DFT results

r2SCAN-D4//ωB97X-D3(BJ) run on gas-phase SH⁺ formation via e⁻ + GeH3(SH) → GeH3 + SH⁺ + 2e⁻ (remark: not checked against measurements) finished: reaction threshold energy from thermochemistry at 0 K = 13.56 eV
CCSD(T)//ωB97X-D3(BJ) run on gas-phase addition of H2O to WOCl4 to form W(OH)2Cl4 (remark: not checked against measurements; its basis overbinds saddles with such heavy atoms, so the barrier is probably too low) finished: ΔH‡(298 K) relative to separated reactants on the singlet surface = 96.6 kJ mol⁻¹
r2SCAN run on 4H-SiC, (Be_Si + H_i) complex, 4H polytype, charge -1, nearly C3v symmetry, atom: the defect's H, with 1 C and 1 Be as neighbours finished: C–H–Be bond angle = 176 deg
optB88-vdW//rev-vdW-DF2 run on bond-scission step CH3C(O)2CHC(CH3)O(a) → acac(a) + O(a) on the Mo(110) slab, acac: acetylacetonate (remark: not checked against measurements) finished: ΔE_rxn (species adsorbed separately) = -1.38 eV
r2SCAN+rVV10 run on hydroxylated α-Al2O3(0001), with 15.3 bridging OH per nm², band of the O-Si stretch of SiH3 bonded to O (mixed with the antisymmetric deformation of SiH3 bonded to O; skeletal bend at Al bonded to six O; one mode per cell) at the reacting site after the step O-H* + SiH3(NSi2H6) → O-SiH3* + disilazane, 1.4 nm² cell (remark: not checked against measurements; the product may have lower forms) finished: IR intensity per cell from the dynamic dipole normal to the surface = 61 km/mol
ωB97M-V//r2SCAN+rVV10 run on OH-terminated amorphous HfO2 (6.7 OH nm⁻²), reaction O-H* + HfCl4 → O-HfCl3* + HCl at a full inhibitor layer of butylamine (bound by BuNH2 + OH* → C4H10N* + H2O; 4.2 per nm²), supercell area of 1.19 nm² (remark: not checked against measurements; one patch of a glass that a learned potential made) finished: energy of the separated products relative to the separated reactants = -0.66 eV
ωB97M-V/SMD//B3LYP-D4 with no outer waters run on aqueous [Co(C3H4N2)(H2O)5]²⁺, octahedral, quartet, ligand bound by 1 ring N, protonated at ring N; ligand, in any protonation state: imidazole finished: highest occupied orbital eigenvalue εH = -9.318 eV, lowest unoccupied molecular orbital (LUMO) energy (state may be diffuse) = 0.404 eV, solvation energy from a continuum solvent model = -842.6 kJ mol⁻¹, dipole moment (origin at the center of mass) = 9.57 D
RPBE ΔSCF on r2SCAN+rVV10 geometries run on bare (001) surface of C54-TiSi2, C atom (bonded to 3 H and C) of intact adsorbed acetic acid, adsorbed at an areal density of 0.64/nm² (remark: its lab check passed, but had no case like this; the thin slab distorts; the surface is metastable, as it has a lower form) finished: Fermi-referenced C 1s XPS binding energy calibrated to a single measured peak = 285.51 eV
transition-state theory on optB88-vdW//r2SCAN+rVV10 run on clean W(110) surface, Mo(CO)6 adsorbed on a full inhibitor layer of benzotriazole (bound by benzotriazole → C6H5N3*; 2.0 per nm²), less one molecule per cell,, supercell area of 1.48 nm² (remark: not checked against measurements; with estimated vibrations) finished: log10[k_des,mol (s⁻¹)] at 150 °C = 12.5
PBEsol run on La-doped wurtzite AlN with La on 8.33% of cation sites, (0001) growth plane, +1% biaxial strain, disorder represented by a single quasi-random Al44La4N48 supercell (remark: not checked against measurements) finished: unit-cell edge length a = 3.218 angstrom, c-axis length = 5.041 angstrom
ωB97X-D3(BJ) run on formation of Nb(CH3O)4(HCHO) and H2 from Nb(CH3O)5 and a free H atom via gas-phase abstraction finished: Hirshfeld partial charge on the Nb atom of the first product = 1.00 e, second-product H–H separation for the newly formed bond = 0.76 angstrom, Mayer bond order between the two newly bonded H atoms of the second product = 1.00
PBE0-D3(BJ) run on gaseous TaH (remark: spin-orbit coupling is treated only roughly; a ground state's spin is unsure) finished: coordination bond length Ta-H, central atom to ligand = 1.738 angstrom, intrinsic atomic orbital partial charge on the central tantalum = 0.23 e, QTAIM charge on the central Ta = 0.45 e